Computed values

* NdAuSb in P63/mmc: r2SCAN, harmonic upper edge divided by lower edge of the lowest-frequency gap in the r2SCAN phonon spectrum (set to 1 without a gap) 1, upper limit of the r2SCAN phonon spectrum 155 cm⁻¹, minimum optical phonon frequency at q = 0 (r2SCAN, imaginary given as negative) 35 cm⁻¹, mean vibration frequency of antimony atoms with the r²SCAN meta-GGA 119 cm⁻¹, 1D u_rms(Sb) at 298 K (r2SCAN) 0.084 Å, 1D u_rms(Sb) at 0 K (r2SCAN) 0.0365 Å
* KTlWO4 in C2/c: DFT-HSE06 computed E_gap 4.89 eV
* CsSb(OH)4 in C2: DFT-HSE06 electronic part of the relative permittivity (εel) 2.75, min ω_opt(Γ) 42 cm⁻¹, highest zone-centre phonon wavenumber with the longitudinal-optical (LO) correction 3730 cm⁻¹
* Zr5Hg3Cd in I4mm: a learned potential, Reuss's bound at 300 K, on a structure that the potential relaxed and DFT didn't Reuss bulk modulus at 300 K from a machine-learning interatomic potential 102.9 GPa
* Sr2GaNbO6 in I4/mmm: r2SCAN+rVV10 average volume per atom 12.2 A^3/atom
* Be2GeSe4 in I-4: r2SCAN+rVV10 average volume per atom 20.4 A^3/atom
* NaZrMnH6 in P6_3mc: DFT-r2SCAN average volume per atom 7.7 A^3/atom
* Pd3P2S8 in P-3m1: HSE06+D3 computed direct gap Eg^dir 2.83 eV, D_calc 3.74 g cm⁻³, signed distance to the hull of all other phases (positive above) -15 meV/atom
* NaCaSb in P4/nmm: DFT-r2SCAN average volume per atom 29.3 A^3/atom
* Li2PdAs in F-43m: isotropic Eliashberg theory in r2SCAN superconducting Tc within the isotropic approximation to Eliashberg theory 3.8 K
* LuTe3 in P4/nmm: r2SCAN+rVV10 heat of formation -0.93 eV per atom
* FePdH in R3m: DFT-r2SCAN average volume per atom 9.8 A^3/atom